| Formula | Functional | Remark | Bulk-crystal DC dielectric constant of the film material in the thickness direction | High-frequency relative permittivity ε∞ of the film's bulk crystal along the interface normal |
|---|---|---|---|---|
| Si3N4 (10-10) [P31c]/SrRuO3 (100) [Pnma] interface | r2SCAN+rVV10 | this method missed its lab check | 7.84 | 4.07 |
| Pnma YF3(010) on I4/mmm WSi2(101) | r2SCAN+rVV10 | this method missed its lab check | 8.93 | 2.59 |
| LaScO3 (100) [Pnma]/Ir (100) [Fm-3m] interface | r2SCAN+rVV10 | this method missed its lab check | 28.2 | 4.65 |
| Al2O3 (100) [C2/m]/Au (100) [Fm-3m] interface | r2SCAN+rVV10 | this method missed its lab check | 8.03 | 3.01 |
| ZrO2 (100) [Pca21]/W (100) [Im-3m] interface | r2SCAN+rVV10 | this method missed its lab check | 21.5 | 4.96 |
| MgF2 (110) [P42/mnm]/Au (100) [Fm-3m] interface | r2SCAN+rVV10 | this method missed its lab check | 5.29 | 1.96 |
| P63/mmc BN(0001) on Fm-3m TiN(100) | r2SCAN+rVV10 | this method missed its lab check | 3.34 | 2.77 |
| LaOBr (001) [P4/nmm]/TiAl (110) [P4/mmm] interface | r2SCAN+rVV10 | this method missed its lab check | 11.1 | 4.27 |
| AlF3 (01-12) [R-3c]/NiSi (001) [Pnma] interface | r2SCAN+rVV10 | this method missed its lab check | 4.84 | 1.98 |
| Pnma LaYO3(001) on Fm-3m Cu(110) | r2SCAN+rVV10 | this method missed its lab check | 30.7 | 4.38 |
| P-3m1 Mg(OH)2(0001) on I4/mmm WSi2(001) | r2SCAN+rVV10 | this method missed its lab check | 4.10 | 2.56 |
| AlGaN2 (010) [Pmc21]/HfN (100) [Fm-3m] interface | r2SCAN+rVV10 | this method missed its lab check | 8.62 | 4.74 |
| SrF2 (110) [Fm-3m]/Ti (10-11) [P63/mmc] interface | r2SCAN+rVV10 | this method missed its lab check | 6.49 | 2.18 |
| LaOCl (001) [P4/nmm]/RuAl (100) [Pm-3m] interface | r2SCAN+rVV10 | this method missed its lab check | 10.5 | 3.95 |
| MgF2 (110) [P42/mnm]/Al (100) [Fm-3m] interface | r2SCAN+rVV10 | this method missed its lab check | 5.29 | 1.96 |
| F-43m BN(110) on P-6m2 WN(0001) | r2SCAN+rVV10 | this method missed its lab check | 6.94 | 4.47 |
| MgF2 (100) [P42/mnm]/WN (10-10) [P-6m2] interface, which rearranged | r2SCAN+rVV10 | this method missed its lab check | 5.29 | 1.96 |
| TeO2 (100) [P41212]/Cu (111) [Fm-3m] interface | r2SCAN+rVV10 | this method missed its lab check | 21.1 | 5.02 |
| ZrO2 (001) [P42/nmc]/TaC (100) [Fm-3m] interface | r2SCAN+rVV10 | this method missed its lab check | 18.1 | 4.73 |
| ZrO2 (110) [Fm-3m] (distorted by relaxation)/Ti (0001) [P63/mmc] interface | r2SCAN+rVV10 | this method missed its lab check | 37.8 | 5.33 |
| Y2O3 (110) [Ia-3]/Pt (110) [Fm-3m] interface | r2SCAN+rVV10 | this method missed its lab check | 12.5 | 3.78 |
| CaF2 (111) [Fm-3m]/Ni (111) [Fm-3m] interface | r2SCAN+rVV10 | this method missed its lab check | 7.05 | 2.20 |
| BN (0001) [P63/mmc]/Ir (111) [Fm-3m] interface | r2SCAN+rVV10 | this method missed its lab check | 3.34 | 2.77 |
| MgO (100) [Fm-3m]/Fe (100) [Im-3m] interface | r2SCAN+rVV10 | this method missed its lab check | 9.38 | 3.01 |